{"formula": "alpha-cristobalite SiO2 (101) surface carrying 4.9 × 10¹⁴ single silanols/cm²", "case": "band of the Si-O stretch of O bonded to Al and Si (mixed with the Al-O stretch of O bonded to Al and Si; one mode per cell) at the reacting site after the step O-SiMe3* + Al2Me6 → O-Al2Me5* + SiMe4 (earlier: SiMe3(NMe2) binds at O-H and loses NMe2 as HNMe2), 1.6 nm² supercell", "xc": "r2SCAN+rVV10", "remark": "not checked against measurements; the product may have lower forms", "IR band intensity per simulation cell (electric field along the surface normal) [km/mol]": 310}